First-principles data

According to HSE06+D3, TlSe-type thallium indium telluride (space group I4/mcm) has a calculated band gap of 0.63 eV. Measurements on it find a band gap of 0.86 eV (indirect). At the r2SCAN+U+rVV10 level, orthorhombic CrF$_5$ (chromium(V) fluoride) (space group Pbcm) shows a shear modulus of 11 GPa and a Young's modulus of 27 GPa. At the r2SCAN+U level, monoclinic NaLiFe$_2$Si$_4$O$_{12}$ (space group C2) shows a shear modulus of 68 GPa and a Young's modulus of 172 GPa. According to r2SCAN, the cubic Dy$_4$NiHg (110) surface (space group F$\bar{4}$3m) (spin polarization neglected) has a work function of 3.37 eV. According to the RPA on a second structure type (on r2SCAN's orbitals), half-Heusler LaPdBi has a relative energy of the PbFCl-type form by the RPA of 111 meV per atom and an absolute RPA energy difference from the PbFCl-type form of 111 meV per atom. At the r2SCAN level, a (010) slab of orthorhombic Li$_2$MgGeO$_4$ (lithium magnesium germanate) (space group Pmn2$_1$) shows an ionization potential of 6.53 eV. At the spin-polarised G0W0@HSE06 level, monoclinic RbV$_4$O$_8$ (space group C2/m) (start: HSE06) shows a margin from the conduction edge up to the lowest empty d level by G0W0 from HSE06 of 0.00 eV. At the r2SCAN level, La2RuC4 (space group Ibam) shows a bulk modulus of 129 GPa. At the r2SCAN level, tetragonal YNiC (space group P4$_2$/mmc) shows an energy of formation of -0.47 eV per atom. At the r2SCAN level, mu-Nb$_6$Fe$_7$ (space group R$\bar{3}$m) shows a bulk modulus of 175 GPa. At the r2SCAN+rVV10 level, hexagonal ScRuGe (space group P$\bar{6}$2m) shows a shear modulus of 93 GPa and a Young's modulus of 234 GPa. According to r2SCAN, tetragonal Cs$_3$Mg$_2$H$_7$ (space group I4/mmm) has an energy of formation of -0.31 eV per atom. According to r2SCAN, the orthorhombic Zr$_3$Fe$_4$Sn$_4$ (111) surface (space group Pnma) has a surface energy of 1.41 J/m². According to HSE06, tetragonal Ca$_3$Ga$_2$O$_6$ (space group I4/mmm) has an energy of formation of -2.50 eV per atom. At the r2SCAN+D4 level, the (120) surface of P4O3S6 (space group P21/m) shows a surface energy of 0.14 J/m². At the r2SCAN level, the perovskite YRuO$_3$ (010) surface (remark: may be polar) shows a surface energy of 1.72 J/m². At the DD-RSH-CAM with spin-orbit coupling level, tetragonal RbLiHgS$_2$ (space group I$\bar{4}$m2) shows a calculated excess of the least direct gap over the band gap by DD-RSH-CAM of 0.00 eV. At the r2SCAN level, spinel magnesium manganese(III) oxide (space group I4$_1$/amd) shows a density of 4.33 g/cm³, an energy above competing phases of -4 meV/atom and a cohesive energy of 5.15 eV/atom. According to r2SCAN, orthorhombic Hf$_3$V$_2$Ga$_6$ (space group Pmmn) has a calculated band gap of 0.00 eV. According to r2SCAN, the (21-31) surface of CaCu5-type LaNi5 (space group P6/mmm) has a work function of 3.74 eV. As measured, LaNi5 (phase not stated) has a work function of 3.47 eV (1200 to 1450 K, thermionic, at maximum emission current, thermionic emission). At the G0W0 with the Wannier-Mott model (from r2SCAN) level, AgAl5S8 (space group F-43m) (remark: with the binding by the Wannier-Mott model) shows a calculated optical gap by G0W0 and the Bethe-Salpeter equation of 2.79 eV and an energy of the lowest direct exciton by G0W0 and the Bethe-Salpeter equation of 2.83 eV. According to r2SCAN+U, tetragonal KAgNi$_2$F$_6$ (space group P4/mmm) has a density of 4.99 g/cm³ and an energy above competing phases of 14 meV/atom. At the r2SCAN level, CsCl-type YIr shows an energy to give off solid Y of 0.83 eV per Y atom. According to r2SCAN, the tetragonal Ag$_2$CdGeTe$_4$ (110) surface (space group I$\bar{4}$) has a surface energy of 0.38 J/m². At the r2SCAN level, hexagonal Hf$_4$BN$_3$ (space group P6$_3$/mmc) shows a net moment of 0.00 μB per atom. At the r2SCAN+DMFT at 600 K with a fixed double counting level, CaFe2O4-type NaTi$_2$O$_4$ (double counting: fixed, bands: r2scan, kelvin: 600) shows a magnetic ions' share of the states at the poorer edge of the gap by DMFT, taken as 0 if there is no gap or a wide band sets it of 0.00 %. According to a photovoltaic cell's simulation (drift-diffusion, with HSE06's gap and AMSET on r2SCAN's bands), In3AlP4 (space group I-42m) (light: 638, lifetime: 1, gap: HSE06, bands: semilocal) has a cell efficiency under the laser at 638 nm of 0.00 %. At the r2SCAN+rVV10 level, the (10-11) surface of Hf2Fe3Si (space group P63/mmc) shows a surface energy of 2.93 J/m². At the PBEsol level, the triclinic TiV$_5$ (1$\bar{1}$1) surface (space group P$\bar{1}$) shows a work function of 4.81 eV. According to r2SCAN, K2NiH5 (space group P4/mmm) has a calculated least direct gap of 1.44 eV. According to r2SCAN, θ-aluminum(III) oxide (space group C2/m) has a density of 3.62 g/cm³, an energy above competing phases of 21 meV/atom and a cohesive energy of 6.43 eV/atom. When Al2O3 (C2/m) is measured, the density is 3.56 g/cm³ (θ, monoclinic). When Al2O3 (phase not stated) is measured, the cohesive energy is 3081.9 kJ/mol (atomization enthalpy from thermochemical formation enthalpies). At the r2SCAN level, Sr2YOsO6 (space group P4/mnc) shows a net moment of 0.00 μB per atom.